Compound, System, Theory, Remark, Result
amorphous InGaZnO4 (cooled at 270 K/ps), "O atom (bonded to 1 In, 1 Ga and 1 Zn at 1.92 to 2.08 Å), defect-free, quenched sample 8", HSE06 on r2SCAN geometries, such values missed their lab check; a learned potential made the glass, quadrupole coupling C_Q of ¹⁷O 4.07 MHz
gas-phase reaction LuI3 → LuI2 + I, -, a collision-limit estimate on ωB97M-V//PBE0-D3(BJ), not checked against measurements, log10 of an upper bound on the high-pressure rate constant in s⁻¹ (200 °C) -22.6; log10 of an upper bound on the high-pressure rate constant in s⁻¹ (300 °C) -15.6; log10 of an upper bound on the high-pressure rate constant in s⁻¹ (400 °C) -10.8